Computed values

1. melt-quenched amorphous InGaZnO4 (quench rate 3 K/ps), Ga atom (neighbours O at 1.79, 1.84, 1.89 and 1.95 Å; H at 2.09 Å; nearest metal Ga at 2.90 Å; 2.09 Å from the defect) at interstitial H (charge 0; as H on metal; nearest metals Zn at 1.8 Å, Ga at 2.1 Å, Ga at 2.4 Å, Ga at 2.6 Å and Ga at 3.3 Å): r²SCAN (remark: a learned potential made the glass; the structure isn't a minimum in HSE06; this method's Ga and In couplings were 30 to 70% too small in two measured radicals; the isotropic part lacks core polarization; this form is never the stable one in HSE06) isotropic component of the ⁶⁹Ga hyperfine coupling tensor -102 MHz, gallium-69 principal hyperfine value of least magnitude -97.0 MHz, intermediate-magnitude ⁶⁹Ga A-tensor principal component -104 MHz, gallium-69 principal hyperfine parameter A of largest magnitude -105 MHz